Compound & Symmetry & Theory & D(E$_F$) [per eV per atom] \\
\hline
Pd$_3$Pt$_2$Sn$_2$ & C2/m & r²SCAN & 0.37 \\